DFT results

Crystal	Space group	System	Method	Remark	Result	measured
TiW<sub>4</sub>	C2/m	(11-1) face	r2SCAN	-	specific surface energy 3.57 J/m²	-
monolayer MoSSe (Se side down) on Td-MoTe2	-	-	r²SCAN+rVV10	-	work of separation without relaxation 0.273 J/m²; interface distance d 3.52 Å; contact work function 4.64 eV; vacuum level with the sheet relative to that without it 0.809 eV	-
Sc<sub>2</sub>O<sub>3</sub>(110) (bixbyite structure)/Ga(010) interface	-	-	r²SCAN+rVV10	this method failed a lab check: a work of adhesion's change between two substrates	interfacial cleavage energy 0.870 J/m²; adhesion energy W<sub>ad</sub> (capped at twice the metal's surface energy) 0.875 J/m²; equilibrium contact angle 110 deg	-
P4<sub>2</sub>/nmc ZrO<sub>2</sub>(001)/C2/c MgGeO<sub>3</sub>(110) junction	-	-	r²SCAN+rVV10 with HSE06 band edges	-	barrier height for holes going from ZrO<sub>2</sub> to MgGeO<sub>3</sub> -0.562 eV; barrier height for electrons going from MgGeO<sub>3</sub> to ZrO<sub>2</sub> 0.545 eV	-
Pnma PdSi(101) on a R-3m KErS<sub>2</sub>(10-14) substrate, coincidence cell 2	-	-	r²SCAN+rVV10	-	smallest cross-interface atomic separation 2.49 Å; potential step due to the interface dipole 1.40 eV	-
zircon-type ScPO<sub>4</sub>	-	(310) face	r2SCAN	-	specific surface energy 0.92 J/m²	-
Pca2<sub>1</sub> Bi<sub>2</sub>MoO<sub>6</sub>(110) on a Fd-3m Ge(100) substrate, coincidence cell 2	-	-	r²SCAN+rVV10	-	work of separation (WoS) 0.733 J/m²; smallest cross-interface atomic separation 1.88 Å; potential step due to the interface dipole -0.510 eV	-
I4/mcm Ir<sub>3</sub>Si(110) on a Pm-3m Ti<sub>3</sub>AlN(110) substrate	-	-	r²SCAN+rVV10	-	work of separation (WoS) 6.75 J/m²; smallest cross-interface atomic separation 2.38 Å; Φ(Ir<sub>3</sub>Si) − Φ(Ti<sub>3</sub>AlN) 1.51 eV	-
F-43m GaAs(100) on a F-43m BN(100) substrate	-	-	r²SCAN+rVV10	-	work of separation (WoS) 2.17 J/m²; smallest cross-interface atomic separation 1.89 Å; potential step due to the interface dipole -1.28 eV	-
1L-WSe<sub>2</sub> supported on IrTe<sub>2</sub>	-	-	r²SCAN+rVV10 with HSE06 band edges	this method failed a lab check: a barrier's change between two contacts, against spectra	n-type SBH 1.21 eV; p-type SBH 0.537 eV	-
Pbam Ca<sub>2</sub>SnO<sub>4</sub>(111) on an I-42d CuInS<sub>2</sub>(101) substrate	-	-	r²SCAN+rVV10	-	work of separation (WoS) 1.17 J/m²; smallest cross-interface atomic separation 2.16 Å; potential step due to the interface dipole -2.25 eV	-
Zn contact on Si(111)	-	-	r²SCAN with HSE06 band edges	-	n-type SBH 0.739 eV; p-type SBH 0.380 eV	Zn on Si: Schottky barrier for electrons = 0.75 eV ((111) face, n-type, polycrystalline contact, C-V), Schottky barrier for holes = 0.5 eV (p-type)
Ca<sub>6</sub>Sn<sub>2</sub>O	Fm-3m	-	HSE06	-	computed smallest direct band-gap energy E<sub>g</sub>,dir 0.79 eV; computed energy gap including spin-orbit interaction 0.64 eV	-
Pm-3m NdB6(111) on Pm-3m YPd3(100), fit 3	-	-	r²SCAN+rVV10	-	work of separation (WoS) 2.72 J/m²; smallest cross-interface atomic separation 2.09 Å; Φ(NdB<sub>6</sub>) − Φ(YPd<sub>3</sub>) -0.583 eV	-
solid solution of iridium in nickel at a temperature of 650 K	-	-	r2SCAN	-	segregation free energy at grain boundaries (ΔF<sub>seg</sub>) -0.203 eV; ΔE<sub>seg</sub> (deepest site) -0.434 eV; excess volume per solute atom 4.86 Å3	-
HfMnFe<sub>4</sub>	F-43m	-	r2SCAN	-	total magnetic moment per atom 1.92 μB per atom	-
Pnma MgB<sub>4</sub>(001)/Cmce Bi<sub>2</sub>TeO<sub>6</sub>(110) junction	-	-	r²SCAN+rVV10 with HSE06 band edges	-	barrier height for holes going from MgB<sub>4</sub> to Bi<sub>2</sub>TeO<sub>6</sub> 3.06 eV; barrier height for electrons going from Bi<sub>2</sub>TeO<sub>6</sub> to MgB<sub>4</sub> 0.767 eV	-
R-3 TiNb<sub>3</sub>O<sub>6</sub>(10-11) on a Pm-3m LaAlO<sub>3</sub>(110) substrate	-	-	r²SCAN+rVV10	-	work of separation (WoS) 1.99 J/m²; smallest cross-interface atomic separation 1.81 Å; potential step due to the interface dipole 0.0787 eV	-
Pnma SrRuO<sub>3</sub>(010) on a Pnma SrSnO<sub>3</sub>(010) substrate	-	-	r²SCAN+rVV10	-	smallest cross-interface atomic separation 1.98 Å; potential step due to the interface dipole 2.53 eV	-
Cmce LaOS(110)/Fm-3m SrS(100) junction, coincidence cell 2	-	-	r²SCAN+rVV10 with HSE06 band edges	-	barrier height for holes going from LaOS to SrS 0.872 eV; barrier height for electrons going from SrS to LaOS -0.0306 eV	-
P4/nmm BaHBr(101)/Pnnm RuSb<sub>2</sub>(010) junction	-	-	r²SCAN+rVV10 with HSE06 band edges	-	barrier height for holes going from BaHBr to RuSb<sub>2</sub> -1.97 eV; barrier height for electrons going from RuSb<sub>2</sub> to BaHBr 1.58 eV	-
HfCuSiAs	P4/nmm	(113) face	r2SCAN	-	specific surface energy 1.50 J/m²	-
P6<sub>3</sub>/mmc RhTe(10-11) on a Pna2<sub>1</sub> ZnCl<sub>2</sub>(010) substrate	-	-	r²SCAN+rVV10	-	smallest cross-interface atomic separation 2.39 Å; potential step due to the interface dipole -1.12 eV	-
I4<sub>1</sub>/a CaWO<sub>4</sub>(001)/P-3m1 Ge<sub>2</sub>Sb<sub>2</sub>Te<sub>5</sub>(0001) junction	-	-	r²SCAN+rVV10 with HSE06 band edges	-	barrier height for holes going from CaWO<sub>4</sub> to Ge<sub>2</sub>Sb<sub>2</sub>Te<sub>5</sub> -3.73 eV; barrier height for electrons going from Ge<sub>2</sub>Sb<sub>2</sub>Te<sub>5</sub> to CaWO<sub>4</sub> 1.52 eV	-